Calculated properties

- an O vacancy near the interface of amorphous HfO2 on amorphous In2O3, 2.0 Å into the amorphous HfO2 from interface 1: hybrid DFT (HSE06) (remark: one site in one model; one charge is only metastable; includes a wider rearrangement of the stack; a lower structure may be missing; this method missed its lab check) thermodynamic charge-state transition energy (+2/0) measured from the valence band top of amorphous In2O3 3.37 eV